Simulation summary

Within HISS, BaTa2O6 in Pbam is found to have an electron effective mass of 1.47 m_e. Within PBEsol, Br1 F3 Pd1 Rb1 Tl1 in Pm is found to have an electron effective mass of 1.40 m_e. I1 La1 O4 Y2 in P4/mmm was studied in LDA, where its electron effective mass equals 0.93 m_e. Cl2 F4 Pt1 Rb2 in I4/mmm was studied in r2SCAN, where its electron effective mass equals 0.77 m_e.